Calculated properties

Q: What does r2SCAN+rVV10 give for the band of the bend of SiH bonded to three Si (2 modes per cell) at the reacting site after the step Ge2H6(g) → Ge2H5* + H* (at two bonded surface atoms (bare Si and bare Si)) on otherwise hydrogen-covered silicon (110) face (slab model with a cell area of 1.3 nm²) (remark: the product may have lower forms)?
A: The proportion of the band due to the named motion is 76 %.

Task: estimate the r2SCAN+rVV10 result for the band of the rock of CH3 bonded to C (the 2nd highest in wavenumber of 5 such; 2 modes per cell) at the reacting site after the step SiH3(NiPr2) → SiH3* + NiPr2* on bare Ru(0001) (1.0 nm² cell) (remark: the product may have lower forms).
Answer: proportion of the band due to the named motion 74 %

Task: estimate the r2SCAN+rVV10 result for the band of the bend of CH bonded to two C and Ru (mixed with the C-C stretch of CH bonded to two C and Ru; the highest in wavenumber of 5 such; 2 modes per cell) at the reacting site before the step O-Ru(C5H5)* + H2O → O-Ru(OH)* + CpH (earlier: RuCp2 binds at O-H and loses Cp as CpH) on Q³ α-cristobalite SiO₂(101) surface (4.9 SiOH nm⁻²) (slab model with a cell area of 1.6 nm²).
Answer: proportion of the band due to the named motion 56 %

Task: estimate the r2SCAN+rVV10 result for the band of the bend of NH bonded to two Si (mixed with the rock of NH2 bonded to Si; the lower in wavenumber of 2 such; one mode per cell) at the reacting site before the step N-MoF5* + N2H4 → N-MoF4(NHNH2)* + HF (earlier: MoF6 binds at N-H and loses F as HF; one surface proton had also moved) on (0001) surface of β-Si₃N₄ bearing 6.0 NH₂ and 6.0 NH per square nanometer (slab model with a cell area of 1.5 nm²).
Answer: proportion of the band due to the named motion 44 %

Q: What does r2SCAN+rVV10 give for the band of the umbrella of CH3 bonded to N (mixed with the antisymmetric deformation of CH3 bonded to Si; 2 modes per cell) at the reacting site after the step SiMe3(NMe2) → SiMe3* + NMe2* on pristine Cu(110) (slab model with a cell area of 1.1 nm²) (remark: the product may have lower forms)?
A: The proportion of the band due to the named motion is 73 %.

Q: What does r2SCAN+rVV10 give for the band of the bend of OH bonded to two Hf (the 3rd highest in wavenumber of 4 such; 2 modes per cell) at the reacting site before the step O-H* + (O)2HfCl2* → (O)3HfCl* + HCl (earlier: HfCl4 binds at O-H and loses Cl as HCl, then the grafted group loses Cl as HCl to another O-H; one surface proton had also moved) on hydroxylated monoclinic HfO2(001), with 7.6 bridging OH per nm² (1.1 nm² cell)?
A: The proportion of the band due to the named motion is 74 %.

Task: estimate the r2SCAN+rVV10 result for the band of the Zr-O stretch of O bonded to Hf and Zr (mixed with the antisymmetric Zr-O stretch of O bonded to Hf and three Zr; one mode per cell) at the reacting site before the step O-HfCl3* + H2O → O-HfCl2(OH)* + HCl (earlier: HfCl4 binds at O-H and loses Cl as HCl) on hydroxylated monoclinic ZrO2(-111), with 4.5 bridging OH per nm² (1.3 nm² cell) (remark: less sure, as it couples to atoms that were held).
Answer: proportion of the band due to the named motion 58 %

Q: What does r2SCAN+rVV10 give for the band of the umbrella of CH3 bonded to Mo and Si (mixed with the antisymmetric deformation of CH3 bonded to Mo and Si; 3 modes per cell) at the reacting site after the step SiHMe3 → SiMe3* + H* on bare Mo(110) (1.1 nm² cell) (remark: the product may have lower forms)?
A: The proportion of the band due to the named motion is 57 %.